First-principles data

At the r2SCAN meta-GGA level, Mo5 Nb2 Ti5 (310) in C2/m shows a surface energy per unit area of 2.55 J m-2.
At the r2SCAN meta-GGA level, Fe5 O14 Sr5 (010) in Pmmm shows a surface energy per unit area of 1.11 J m-2.